{"compound": "BaAgZnAs2", "space_group": "I-4m2", "system": "on the lattice of BaCuZnAs2", "method": "LDA", "average DOS within approximately ±0.2 eV of the Fermi level [states/eV per atom]": 0.363}
{"compound": "As4Te3", "space_group": "R-3m, #166", "method": "HSEsol", "average DOS within approximately ±0.2 eV of the Fermi level [states/eV per atom]": 0.078}
{"compound": "ZrRh2", "space_group": "Fd-3m, #227", "system": "fixed ZrCo2 cell", "method": "r2SCAN", "average DOS within approximately ±0.2 eV of the Fermi level [states/eV per atom]": 0.824}
{"compound": "BaAgAu2Ga", "space_group": "I-4m2, #119", "method": "PBEsol", "average DOS within approximately ±0.2 eV of the Fermi level [states/eV per atom]": 0.394, "arithmetic mean of the Voigt and Reuss shear moduli [GPa]": 12.22, "E_VRH [GPa]": 34.66, "second-order elastic constant C11 [GPa]": 81.11, "second-order elastic constant C12 [GPa]": 58.58, "second-order elastic constant C13 [GPa]": 69.00}
{"compound": "CaYIr4", "space_group": "F-43m", "system": "+3% biaxial strain in the (001) plane", "method": "HSE06", "average DOS within approximately ±0.2 eV of the Fermi level [states/eV per atom]": 0.683, "E_strain [meV atom⁻¹]": 25.41, "average of the two in-plane principal stresses (tension taken as positive) [GPa]": 7.412}
{"compound": "TaZr3C2N2", "space_group": "P-6m2, #187", "method": "HSE06", "average DOS within approximately ±0.2 eV of the Fermi level [states/eV per atom]": 0.312}
{"compound": "RuNi2Cu", "space_group": "P-6m2, #187", "system": "uniaxially strained by -2.25% along [1-100]", "method": "HSE06", "average DOS within approximately ±0.2 eV of the Fermi level [states/eV per atom]": 0.628, "Fermi velocity averaged over the Fermi surface [10⁵ m/s]": 5.006}
{"compound": "Au4AgIn", "space_group": "C2/m, #12", "method": "HSE06", "average DOS within approximately ±0.2 eV of the Fermi level [states/eV per atom]": 0.267}
{"compound": "AgAl7", "space_group": "P4/mmm", "method": "r2SCAN", "remark": "doubtful", "average DOS within approximately ±0.2 eV of the Fermi level [states/eV per atom]": 0.347}
{"compound": "K2VI3F", "space_group": "Immm", "method": "PBEsol", "average DOS within approximately ±0.2 eV of the Fermi level [states/eV per atom]": 0.383, "DOS spin polarization near E_F [%]": 100, "highest spin moment of any atom [μ_B]": 2.292}
{"compound": "LaZn5P", "space_group": "P4/mmm, #123", "method": "BEEF-vdW", "average DOS within approximately ±0.2 eV of the Fermi level [states/eV per atom]": 0.599}
{"compound": "LaY3", "space_group": "P-6m2, #187", "method": "r2SCAN+SOC", "average DOS within approximately ±0.2 eV of the Fermi level [states/eV per atom]": 1.728, "Fermi velocity averaged over the Fermi surface [10⁵ m/s]": 2.310}